Task: estimate the r2SCAN+D3(BJ)-ATM result for orthorhombic V$_2$NbC (010) (space group Cmcm, No. 63) (13.2 Å film).
Answer: surface energy γ 3.33 J m-2

Task: estimate the DFT (LDA) result for the (100) facet of tetragonal silver zinc phosphate (AgZnPO$_4$) (space group I-4, No. 82) (7.7 Å film) (remark: doubtful: it includes the strain energy of another functional's geometry).
Answer: surface energy γ 0.68 J m-2

Q: What does DFT (LDA) give for the (110) facet of tetragonal cadmium cyanamide (CdCN$_2$) (space group I-42d, No. 122) (3.4 Å film) (remark: doubtful: it includes the strain energy of another functional's geometry)?
A: The surface energy γ is 0.36 J m-2.

Task: estimate the WC result for monoclinic SbVO$_4$ (001) (space group P2$_1$/c, No. 14) (5.2 Å film) (remark: not the ground state; doubtful: it includes the strain energy of another functional's geometry).
Answer: surface energy γ -0.04 J m-2